First-principles data

We ran HSE06-D3(BJ)//r2SCAN+rVV10 on the reaction Cr(CH3)3* → Cr vacancy + Cr(CH3)3(g) at a top Cr atom (originally bonded to 5 F) on five-coordinate site of CrF3(01-12) (1.27 nm² surface cell) (remark: not checked against measurements; a state may be metastable; includes a rearrangement of the surface) and found that its desorption energy of the etch product is 2.13 eV. When the reaction LaBr2* + Cl* → La vacancy + LaClBr2(g) at a top La atom (originally bonded to 8 Cl) on LaCl3(10-10) facet (1.96 nm² surface cell) is calculated with ωB97M-V//r2SCAN+rVV10 (remark: not checked against measurements), the desorption energy of the etch product is 5.51 eV. When the reaction Ga(NMe2)2* + F* → Ga vacancy + GaF(NMe2)2(g) at a top Ga atom (originally bonded to 6 F) on sixfold-coordinated site on GaF3(01-12) (2.01 nm² surface cell) is calculated with HSE06-D3(BJ)//r2SCAN+rVV10 (remark: not checked against measurements; a state may be metastable), the desorption energy of the etch product is 4.13 eV. When the reaction Zr(OiPr)* + 3 F* → ZrF3(OiPr)(g) at the added Zr atom (originally bonded to 6 F) on β-ZrF4(100) with one added ZrF4 unit (1.54 nm² cell) is calculated with HSE06-D3(BJ)//r2SCAN+rVV10 (remark: not checked against measurements), the desorption energy of the etch product is 1.91 eV. When the reaction Al(py)2* + 3 F* → Al vacancy + AlF3(py)2(g) (py = pyridine) at a top Al atom (originally bonded to 6 F) on α-AlF3(01-12) at the hexacoordinated surface site (1.92 nm² surface cell) is calculated with ωB97M-V//r2SCAN+rVV10 (remark: not checked against measurements; a state may be metastable), the desorption energy of the etch product is 5.03 eV. When the reaction Zr(tfac)2* + 2 F* → Zr vacancy + ZrF2(tfac)2(g) (tfac = trifluoroacetylacetonate) at a top Zr atom (originally bonded to 6 F) on (100)-oriented β-ZrF4 surface (1.54 nm² surface cell) is calculated with HSE06-D3(BJ)//r2SCAN+rVV10 (remark: not checked against measurements; a state may be metastable; crowded by its periodic images), the desorption energy of the etch product is 3.61 eV. When the reaction La(CF3COO)2* + F* → La vacancy + LaF(CF3COO)2(g) at a top La atom (originally bonded to 9 F) on LaF3(0001) facet (1.33 nm² surface cell) is calculated with RPBE//r2SCAN+rVV10 (remark: not checked against measurements), the desorption energy of the etch product is 2.09 eV. When the reaction Cu(SCH3)* + Cl* → Cu vacancy + CuCl(SCH3)(g) at a top Cu atom (originally bonded to 4 Cl) on CuCl2(001) facet (1.67 nm² surface cell) is calculated with rev-vdW-DF2//r2SCAN+rVV10 (remark: not checked against measurements; a lower magnetic state may exist; its electronic state is in doubt), the desorption energy of the etch product is 2.93 eV. When the reaction Al(OH)2* + F* → Al vacancy + AlF(OH)2(g) at a top Al atom (originally bonded to 3 F and 3 O) on F-terminated α-Al2O3(0001) (10.2 F/nm²) (restructured surface, 1.37 nm² supercell) is calculated with r2SCAN+rVV10 (remark: not checked against measurements; the surface has many rebuilt forms, and lower ones may exist), the desorption energy of the etch product is 5.82 eV. When the reaction Hf(NMe2)2* + 2 F* → Hf vacancy + HfF2(NMe2)2(g) at a top Hf atom (originally bonded to 6 F; already out on the surface, 6.3 Å from its lattice site) on fluorinated (-111)-oriented slab of monoclinic HfO2 with 18.3 × 10¹⁴ fluorine atoms per cm² (restructured surface, 1.31 nm² supercell) is calculated with rev-vdW-DF2//r2SCAN+rVV10 (remark: not checked against measurements; includes a rearrangement of the surface; the surface has many rebuilt forms, and lower ones may exist; the surface is metastable, as it has a lower form), the desorption energy of the etch product is 2.30 eV. We ran r2SCAN+rVV10 on the reaction Sc(py)* + 3 F* → Sc vacancy + ScF3(py)(g) (py = pyridine) at a top Sc atom (originally bonded to 6 F) on ScF3(100) at its sixfold site (1.62 nm² cell) (remark: not checked against measurements; a state may be metastable; includes a rearrangement of the surface; the vacancy's form may be peculiar to r2SCAN+rVV10) and found that its desorption energy of the etch product is 4.42 eV. When the reaction Si(OCH3)4* + 4 H* (on O) → Si vacancy holding 4 H + Si(OCH3)4(g) at a top Si atom (originally bonded to 4 O) on a-SiO2, 1.4 free OH per square nanometre (1.45 nm² surface cell) is calculated with r2SCAN+rVV10 (remark: not checked against measurements; a state may be metastable; another Si also takes a fifth neighbour, which the equation doesn't show; one patch of a glass that a learned potential made; the site is in a strained three-membered ring; the surface is metastable, as it has a lower form), the desorption energy of the etch product is 1.76 eV.